DFT results

Within transition-state theory on HSE06-D3(BJ)//r2SCAN+rVV10, the reaction O-H* + Ru(EtCp)(NC4H4) → O-Ru(EtCp)* + pyrrole (Ru(EtCp)(NC4H4) = (ethylcyclopentadienyl)(pyrrolyl)ruthenium) at a full inhibitor layer of bis(dimethylamino)dimethylsilane (bound by SiMe2(NMe2)2 + H* → SiC4H12N* + C2H7N; 0.7 per nm²) on methylated a-SiO2 (SiOCH model) with 2.8 Si-CH3 and 1.4 OH per nm² (1.45 nm² cell, gas at 10 Pa) (remark: not checked against measurements; one patch of a glass that a learned potential made; the slab may have a lower form; with estimated vibrations) is found to have a Arrhenius activation energy of desorption of the gaseous product (250 °C) of 0.63 eV and a log10 of the rate constant of desorption of the gaseous product in s⁻¹ (250 °C) of 11.4. The band of the in-plane vibration of H bonded to three Ru (the lower in wavenumber of 2 such; one mode per cell) at the reacting site before the step Et* + H* → C2H6 (earlier: C2H6 dissociates at a bond to H) on uncovered (0001) face of ruthenium (1.0 nm² cell) was studied in rev-vdW-DF2 (remark: not checked against measurements), where its infrared intensity (per cell, field normal to the surface) equals 0.0 km/mol.